Simulation summary

Calculations on Mn→Al substitution (Mn in place of Al) at the Σ3 (111)[1-10] symmetric tilt GB in CsCl-structure RhAl (one solute atom per 0.61 nm²) with DFT-r2SCAN (remark: not checked against measurements) yield a minimum segregation energy over all sites, relative to a substitutional site in bulk RhAl (negative if bound) of 0.03 eV.